Within r2SCAN+rVV10, the band of the Si-N stretch of NH2 bonded to Si (mixed with the motion of the slab's own bonds; one mode per cell) at the reacting site before the step N-H* + SiMe3(NMe2) → N-SiMe3* + HNMe2 on 2×1-reconstructed (100) face of silicon with each row consisting of identically oriented NH₂–Si–Si–H dimers (1.2 nm² cell) is found to have a harmonic wavenumber of 803 cm-1 and a harmonic wavenumber with D in place of H of 761 cm-1.

A loss peak (mostly the O-H stretch of OH bonded to Si) in the infrared difference spectrum (after less before, reacting groups only, field normal to the surface, 20 cm-1 line width) of the step O-H* + SiMe3Cl → O-SiMe2Cl* + CH4 on hydroxylated α-cristobalite SiO₂(101) (single silanols, 4.9 OH/nm²) (1.6 nm² cell) was studied in r2SCAN+rVV10 (remark: such values missed their lab check in r2SCAN+rVV10; the product may have lower forms), where its harmonic wavenumber equals 3773 cm-1.